Computed values

With r²SCAN, we obtain for the scandium ruthenium silicide Sc2Ru3Si (P6_3/mmc) (remark: the magnetic order is undecided) a largest atomic moment of 0.69 μB, a magnetisation of 0.22 T, a size of the spin polarisation at Fermi level of 5 % and a lead of parallel spins over the best other order of 2 meV per magnetic atom.
Calculations on the sodium zinc gallium fluoride Na2ZnGa3F12 (P-1) with r²SCAN yield a volume of 12.8 Å³ per atom.
With r²SCAN, we obtain for HfW2Re intermetallic (Fm-3m) a net magnetic moment of 0.00 μB per atom.
With r2SCAN+rVV10, we obtain for anti-ThCr2Si2-type BiLa2O2 a density of 7.39 g/cm³, an energy above competing phases of -105 meV/atom, a cohesive energy of 6.29 eV/atom and a states at Fermi level of 0.15 per eV per atom.
With HSE, we obtain for Ba4Br6Fe4Hf2O16PbSr4 (Pmna) (remark: or more, without spin-orbit coupling) a hole mass in HSE06, in the heaviest direction of 50 mₑ.
With an independent-particle absorption spectrum (r2SCAN, shifted to HSE06's gap), we obtain for ordered Hf0.3Ti0.7O2 (P2/c) (gap: HSE06, wavelength: 589, thickness: 500) a calculated height of the onset of absorption above the band gap of 0.09 eV, a refractive index at 589 nm of 2.36 and a birefringence at 589 nm of 0.151.
Calculations on Cu2Ti2SnO8 (C2/m) with r2SCAN+U yield a calculated least direct gap of 2.22 eV and a calculated band gap with spin-orbit coupling of 2.16 eV.
With r²SCAN, we obtain for VFeAl4 intermetallic (P4/mmm) a largest atomic moment of 1.88 μB, a magnetisation of 0.00 T, a size of the spin polarisation at Fermi level of 0.00 % and a lead of parallel spins over the best other order of -130 meV per magnetic atom.